According to DFT-PBEsol, polar orthorhombic HfO2 (No. 29) with 3.12% of the anions replaced by N and 1.56% of the O sites vacant to balance charge ((111) film at -2% biaxial strain, Hf32O61N2 cell, lowest unconstrained path found for polarization reversal in 32 formula units) (remark: not checked against measurements) has a ferroelectric switching barrier of 39.4 meV per formula unit.

At the DFT-PBEsol level, polar orthorhombic (Pca21) HfO2 with Be on 3.12% of the cation sites and compensating vacancies on 1.56% of the O sites ((111) film at +2% biaxial strain, one quasi-random Hf31BeO63 cell, lowest unconstrained path found for polarization reversal in 32 formula units) (remark: not checked against measurements) shows a ferroelectric switching barrier of 33.2 meV per formula unit.

At the r2SCAN+rVV10 level, Y,F-codoped polar orthorhombic Hf0.5Zr0.5O2 (Pca2₁) with Y on 12.5% of cation sites and F on 6.25% of anion sites (zero stress, one Hf14Zr14Y4O60F4 SQS supercell, best unconstrained minimum-energy path found for switching 32 f.u.) (remark: not checked against measurements) shows a ferroelectric switching barrier of 40.8 meV per formula unit.

According to r2SCAN+rVV10, wurtzite ZnO with Ca on 25% of the cation sites ((0001) film at +2% biaxial strain, one quasi-random Zn36Ca12O48 cell, uniform polarization reversal through the layered hexagonal structure) (remark: not checked against measurements) has a ferroelectric switching barrier of 90.6 meV per formula unit, an energy of the polarization-reversed state with respect to the starting state, for a fixed dopant arrangement of 3.3 meV per formula unit and a ferroelectric polarization Ps along c, half of the total reversal 2P_s of 59.0 μC cm⁻².

According to HSE06 on r2SCAN+rVV10 geometries, Al,Ta-codoped polar orthorhombic Hf0.5Zr0.5O2 (Pca2₁) with 6.25% Al and 6.25% Ta on the cation sites (film orientation (001), -2% biaxial strain, single quasi-random Hf14Zr14Al2Ta2O64 supercell, lowest unconstrained path located for switching 32 formula units) (remark: not checked against measurements; the path passes a structure below both polar states) has a ferroelectric switching barrier of 39.3 meV per formula unit.

At the DFT-PBEsol level, Ca and Hf co-doped wurtzite AlN (16.7% and 16.7% of cation sites, respectively) (biaxially strained (-1%) (0001) film, single Al32Ca8Hf8N48 SQS, coherent polarization reversal through the layered hexagonal phase) (remark: not checked against measurements) shows a ferroelectric switching barrier of 331.4 meV per formula unit, an energy of the polarization-reversed state with respect to the starting state, for a fixed dopant arrangement of -14.0 meV per formula unit and a ferroelectric polarization Ps along c, half of the total reversal 2P_s of 117.2 μC cm⁻².

According to DFT-PBEsol, wurtzite AlN with Zn on 8.33% of the cation sites and Ge on 8.33% of the cation sites (stress-free, one quasi-random Al40Zn4Ge4N48 cell, lowest unconstrained path found for polarization reversal in 48 formula units) (remark: not checked against measurements) has a ferroelectric switching barrier of 90.2 meV per formula unit.

According to DFT-PBEsol, Sc,Mo-codoped polar orthorhombic ZrO2 (Pca2₁) with 6.25% Sc and 3.12% Mo on the cation sites (fully relaxed, one Zr29Sc2MoO64 SQS, uniform shift-across (SA) switching path through Pbcm, O passing through the cation planes) (remark: not checked against measurements) has a ferroelectric switching barrier of 131.9 meV per formula unit, an energy of the polarization-reversed state with respect to the starting state, for a fixed dopant arrangement of 2.0 meV per formula unit and a ferroelectric polarization Ps along c, half of the total reversal 2P_s of 67.4 μC cm⁻².

According to HSE06 on r2SCAN+rVV10 geometries, ZrO2 in the polar orthorhombic Pca2_1 phase ((101) film, +1% biaxial strain, lowest-barrier unconstrained switching path found, 32 f.u.) (remark: not checked against measurements; its saddle is one of uniform reversal) has a ferroelectric switching barrier of 35.3 meV per formula unit.

According to r2SCAN+rVV10, Sc-substituted polar orthorhombic HfO2 with Sc on 6.25% of cation sites and 1.56% of the O sites vacant to compensate it ((111) film, 0% biaxial strain, Hf30Sc2O63 SQS cell, homogeneous polarization switching via the tetragonal phase) (remark: not checked against measurements) has a ferroelectric switching barrier of 67.5 meV per formula unit, an energy of the polarization-reversed state with respect to the starting state, for a fixed dopant arrangement of 5.8 meV per formula unit, a ferroelectric polarization Ps along c, half of the total reversal 2P_s of 50.3 μC cm⁻² and a spontaneous polarisation normal to the film surface, Ps,⊥ of 29.3 μC cm⁻².

According to DFT (r2SCAN), Pca2_1 ZrO2:(Al,Si) with 6.25% Al and 3.12% Si on the cation sublattice and 1.56% charge-compensating V_O on the O sublattice (zero stress, one Zr29Al2SiO63 SQS supercell, best unconstrained minimum-energy path found for switching 32 f.u.) (remark: not checked against measurements; the polar phase is strongly distorted) has a ferroelectric switching barrier of 77.7 meV per formula unit.

At the DFT (LDA) level, La-substituted polar orthorhombic HfO2 with La on 6.25% of cation sites and 1.56% of the O sites vacant to compensate it ((111) film, 0% biaxial strain, Hf30La2O63 SQS cell, homogeneous polarization switching via the tetragonal phase) (remark: not checked against measurements; the tetragonal structure is distorted) shows a ferroelectric switching barrier of 66.1 meV per formula unit, an energy of the polarization-reversed state with respect to the starting state, for a fixed dopant arrangement of 44.0 meV per formula unit and a ferroelectric polarization Ps along c, half of the total reversal 2P_s of 50.3 μC cm⁻².